First-principles data

We ran PBE0-D3(BJ)/SMD//B3LYP-D4 on the aqueous cleavage of the Si-O bond of Si(OH)2(O⁻)-OSiH3 (a cluster model of SiO2 in an alkali) by F⁻ (3 additional explicit water molecules, 1 M etchant, associative mechanism) (remark: this method missed its lab check; the change with temperature is unreliable; continuum solvation is poor at so high a charge) and found that its log10 of the per-bond transition state theory rate in s⁻¹ at 80 °C in 1 M etchant is 2.3.

We ran r²SCAN-D4/SMD//B3LYP-D4 on the aqueous reaction in which water splits the Si-O bond of the Ga-silicate cluster Si(OH)₃-OGa(OH)₂(H₂O) (neat H₂O, associative path, 3 added explicit H₂O) (remark: this method missed its lab check; the change with temperature is unreliable; the metal has fewer neighbors than in many solids, so may react far more easily than its film; the metal may hold too few waters; forms with a further bridge, which can be much lower, were left out) and found that its log10 of the per-bond transition state theory rate in s⁻¹ at 80 °C in pure H2O is 1.8 and its log10 of the per-bond transition state theory rate in s⁻¹ at 160 °C in pure H2O is 3.9.

When aqueous Si–O hydrolysis (cluster: Si(OH)₃-OSi(OH)₃, model for: SiO₂, reagent: H2O, assisting species: H₃PO₄) (3 additional explicit water molecules, 1 M etchant, associative mechanism) is calculated with PBE0-D3(BJ)/SMD//B3LYP-D4 (remark: this method missed its lab check; the change with temperature is unreliable; a lower path may exist), the log10 of the per-bond transition state theory rate in s⁻¹ at 80 °C in 1 M etchant is -2.2 and the log10 of the per-bond transition state theory rate in s⁻¹ at 160 °C in 1 M etchant is -1.6.

When the aqueous-phase silicon–carbon bond oxidation of SiF₃-CH₃ (a model cluster for a low-dielectric-constant organosilicate) with H₂O₂ as the oxidant (with 3 extra water molecules treated explicitly, 1 mol L⁻¹ etchant, oxidation via a multistep mechanism) is calculated with DLPNO-CCSD(T)/CBS//B3LYP-D4 plus ωB97M-V/SMD solvation (remark: this method missed its lab check; the change with temperature is unreliable), the log10 of the per-bond transition state theory rate in s⁻¹ at 80 °C in 1 M etchant is -8.6.

When the HCl-mediated splitting of the Y–O bond in the Y(OH)₂(H₂O)-OSi(OH)₃ cluster model of yttrium silicate in aqueous media (with 3 extra waters treated explicitly, 1 mol L⁻¹ preassembled etchant, metal first coordinates the incoming group) is calculated with ωB97M-V/C-PCM//B3LYP-D4 (remark: this method missed its lab check; the change with temperature is unreliable; the metal has fewer neighbors than in many solids, so may react far more easily than its film; the metal may hold too few waters; ωB97M-V's barriers on metals are below measured ones; forms with a further bridge, which can be much lower, were left out), the decadic logarithm of the Eyring–Polanyi rate per bond in s⁻¹ at 80 °C with the pre-formed etchant complex at 1 mol dm⁻³ is 6.5.

We ran LC-ωPBE-D3(BJ)/SMD//B3LYP-D4 on the aqueous cleavage of the In-O bond of In(OH)2(H2O)-OIn(OH)2(H2O) (a cluster model of In2O3) by NH3 (3 further explicit waters, etchant at 1 mol/L, a path on which the metal first binds the new group) (remark: this method missed its lab check; the change with temperature is unreliable; the metal has fewer neighbors than in many solids, so may react far more easily than its film; the metal may hold too few waters; ωB97M-V's barriers on metals are below measured ones; forms with a further bridge, which can be much lower, were left out) and found that its log10 of the per-bond transition state theory rate in s⁻¹ at 80 °C in 1 M etchant is 6.6.

We ran r²SCAN-D4/SMD//B3LYP-D4 on the SiF₃-OSi(OH)₃ + 2 HF reaction (aqueous, Si-O cleavage, SiO₂ cluster model) (microsolvated by 3 additional H2O, c(preassociated etchant) = 1 mol/L, associative path) (remark: this method missed its lab check; the change with temperature is unreliable) and found that its decadic logarithm of the Eyring–Polanyi rate per bond in s⁻¹ at 80 °C with the pre-formed etchant complex at 1 mol dm⁻³ is 7.0.

We ran DLPNO-CCSD(T)/CBS//B3LYP-D4 plus ωB97M-V/SMD solvation on the HF-facilitated reaction of water with SiH₃-F that breaks the Si–F bond in aqueous solution (3 additional explicit water molecules, 1 M etchant, associative mechanism) (remark: this method missed its lab check; the change with temperature is unreliable) and found that its log10 of the per-bond transition state theory rate in s⁻¹ at 80 °C in 1 M etchant is 0.4.